Calculated properties

Crystal; System; Method; Remark; Result
one Si atom on free-standing monolayer h-BN with a four-atom hole (one B and its three neighbours); -; transition-state theory on HSE06-D3(BJ) on r²SCAN+rVV10 geometries; "not checked against measurements; bonds of the sheet break open; only between two bound sites, not for getting free; leaving the opening costs more; rough, by a factor of ten or more; no tunnelling"; "log10 of the rate constant in s⁻¹ for crossing the barrier through the sheet from the landing site at 25 °C -14.9; log10 of the rate constant in s⁻¹ for crossing the barrier through the sheet from the landing site at 400 °C 0.5"
one Ar atom on free-standing graphene with a trivacancy; -; transition-state theory on HSE06-D3(BJ) on r²SCAN+rVV10 geometries; "not checked against measurements; assumes that the spin changes freely; rough, by a factor of ten or more; no tunnelling"; "common logarithm of the passage rate in s⁻¹ through one opening from gas at 1 bar and 25 °C -73.5; common logarithm of the passage rate in s⁻¹ through one opening from gas at 1 bar and 400 °C -29.4"
defect-free freestanding 1H-WS2 monolayer with one Br atom on it; -; transition-state theory on r²SCAN+rVV10; "not checked against measurements; bonds of the sheet break open; new bonds form within the sheet; the atom probably desorbs more easily than it passes; rough, by a factor of ten or more; no tunnelling"; "log10 of the rate constant in s⁻¹ for crossing the barrier through the sheet from the landing site at 25 °C -155.4; log10 of the attempt frequency in s⁻¹ for penetrating the sheet from the landing site, 25 °C 10.9; log10 of the rate constant in s⁻¹ for crossing the barrier through the sheet from the landing site at 400 °C -62.7; log10 of the attempt frequency in s⁻¹ for penetrating the sheet from the landing site, 400 °C 11.0"
one F atom on free-standing pristine monolayer 1H-WSe2; -; transition-state theory on rev-vdW-DF2 on r²SCAN+rVV10 geometries; "not checked against measurements; the atom probably desorbs more easily than it passes; rough, by a factor of ten or more; no tunnelling"; "log10 of the rate constant in s⁻¹ for crossing the barrier through the sheet from the landing site at 25 °C -39.5; log10 of the rate constant in s⁻¹ for crossing the barrier through the sheet from the landing site at 400 °C -11.0"
single Ar atom on a freestanding 1H-WSe2 monolayer with one Se vacancy in the top surface; -; transition-state theory on HSE06-D3(BJ) on r²SCAN+rVV10 geometries; "not checked against measurements; bonds of the sheet break open; new bonds form within the sheet; rough, by a factor of ten or more; no tunnelling"; "common logarithm of the passage rate in s⁻¹ through one opening from gas at 1 bar and 25 °C -142.9; common logarithm of the passage rate in s⁻¹ through one opening from gas at 1 bar and 400 °C -60.0"
one He atom on free-standing monolayer 1H-WS2 with a vacancy of one W and three of its S neighbours (cut from the upper face); -; transition-state theory on rev-vdW-DF2 on r²SCAN+rVV10 geometries; "not checked against measurements; the defect has reconstructed, with an atom moved to another site; rough, by a factor of ten or more; no tunnelling"; "common logarithm of the passage rate in s⁻¹ through one opening from gas at 1 bar and 25 °C -25.7; common logarithm of the passage rate in s⁻¹ through one opening from gas at 1 bar and 400 °C -7.6"
one H atom on free-standing monolayer 1H-WSe2 with one Se vacancy in the upper face; -; transition-state theory on RPBE-D3(0) on r²SCAN+rVV10 geometries; "not checked against measurements; the highest hop lies on one face, not in the crossing; rough, by a factor of ten or more; no tunnelling"; "lg k (s⁻¹) for through-sheet crossing from the site reached on landing from above, 25 °C -26.4; lg k (s⁻¹) for through-sheet crossing from the site reached on landing from above, 400 °C -4.3"
one F atom on free-standing monolayer h-BN with a Stone-Wales defect; the relaxed defect's two sides differ, and one is called the upper; transition-state theory on r²SCAN+rVV10; "not checked against measurements; bonds of the sheet break open; the atom heals the defect; rough, by a factor of ten or more; no tunnelling"; "lg k (s⁻¹) for through-sheet crossing from the site reached on landing from above, 25 °C -46.8; log10 of the prefactor for crossing the barrier through the sheet in s⁻¹ (from where it lands from above, 25 °C) 12.2; lg k (s⁻¹) for through-sheet crossing from the site reached on landing from above, 400 °C -13.8; log10 of the prefactor for crossing the barrier through the sheet in s⁻¹ (from where it lands from above, 400 °C) 12.3"